Calculated properties

Calculations on BaSrO$_{2}$ in R-3m with DFT-HSE06 yield a theoretical least direct gap of 4.00 eV.

With DFT-r2SCAN, we obtain for CdIn2GeN4 in I-42m a shear modulus of 63 GPa and a Young's modulus of 166 GPa.

With the relaxation of a second structure type (r2SCAN+rVV10), we obtain for CdSnSb$_{2}$ in I-42d a theoretical change of the functional's gap to the α-NaFeO2-type form of 0.00 eV and a change of volume to the α-NaFeO2-type form of -20.5 %.

Calculations on Ba2Ca(BO3)2 in C2/m with DFT-r2SCAN yield a bulk modulus of 86 GPa.

With DFT-r2SCAN, we obtain for anti-post-perovskite V$_{3}$PN a formation energy of -1.05 eV/atom.

With DFT-r2SCAN, we obtain for Y2IrCu in P21/m a density of 8.39 g/cm³, an energy above competing phases of -10 meV/atom, a cohesive energy of 5.45 eV/atom and a states at Fermi level of 0.77 per eV per atom.

With r2SCAN+rVV10, we obtain for delta-Y2S3 in P21/m a bulk modulus of 74 GPa.

With r2SCAN+U, we obtain for NiGeO$_{2}$ in P2$_{1}$/c a volume of 13.5 Å³/atom.

Calculations on BaBi2Mo4O16 in C2/c with r2SCAN+rVV10 yield a net magnetic moment of 0.00 μB/atom.

With DFT-HSE06, we obtain for alpha-ScO(OH) in Pnma a theoretical least direct gap of 6.62 eV.

With DFT-r2SCAN, we obtain for SrAg$_{6}$Ge$_{2}$ in P4/mmm a bulk modulus of 78 GPa.

With r2SCAN+rVV10, we obtain for a (010) slab of ZnBe$_{2}$Te$_{3}$ in Imm2 a surface energy of 0.51 J/m2.

Calculations on KRuP in P4/nmm with r2SCAN+rVV10 yield a net magnetic moment of 0.00 μB/atom.

With isotropic Eliashberg theory in r2SCAN, we obtain for Ru$_{3}$Pt in P-6m2 a superconducting temperature by isotropic Eliashberg theory in r2SCAN of 0.4 K.

Calculations on the (110) surface of Ca2MoO5 in C2 with DFT-r2SCAN (remark: may be polar) yield a surface energy of 0.62 J/m2.

With DFT-r2SCAN, we obtain for Li$_{6}$MgI$_{8}$ in Fm-3m a formation energy of -1.34 eV/atom.

With DFT-r2SCAN, we obtain for MgMnTe4 in P21/c a volume of 28.9 Å³/atom.

Calculations on a (010) slab of FeGaGe in Fddd with DFT-r2SCAN yield a work function of 4.44 eV.

Calculations on a (310) slab of A15 Ti$_{3}$Au with DFT-r2SCAN yield a surface energy of 2.18 J/m2.

With DD-r2SCANH with spin-orbit coupling, we obtain for Ba$_{3}$Ge$_{4}$P$_{6}$ in P2$_{1}$/m an excess of the least direct gap over the band gap by DD-r2SCANH of 0.02 eV.

With DFT-r2SCAN, we obtain for SrB$_{2}$O$_{4}$ in Pbcn a net magnetic moment of 0.00 μB/atom.

With DFT-r2SCAN, we obtain for a (10-17) slab of Sc$_{5}$Bi$_{4}$Se in R-3m a surface energy of 0.57 J/m2.

Calculations on HgZn2Se3 in Cc with DFT-r2SCAN yield a density of 6.37 g/cm³, an energy above competing phases of 11 meV/atom and a cohesive energy of 2.47 eV/atom.

Calculations on 2H-SiC in P6$_{3}$mc with r2SCAN+rVV10 yield a shear modulus of 201 GPa and a Young's modulus of 467 GPa. When SiC (phase not stated) is measured, the shear modulus is 183 GPa (ceramic, pressureless sintered, density 3163 kg/m3) and the Young's modulus is 480 GPa (fibre).